Calculated properties

Calculations on a B atom (in BCl2; bonded to 2 Cl, and to 3 Ru of the surface) of the adsorbed product of the step BCl3 → BCl2* + Cl* on pristine Ru(0001) (surface coverage 0.99 nm⁻²) with r2SCAN+rVV10 (remark: the product may have lower forms) yield a bonded B–Cl distance of 1.89 Å, a distance from B to the nearest surface Ru atom of 2.10 Å, a longest B–Ru(surf) bond length of 2.19 Å and a Δz above the uppermost heavy atom of the adsorbate-free surface of 1.5 Å.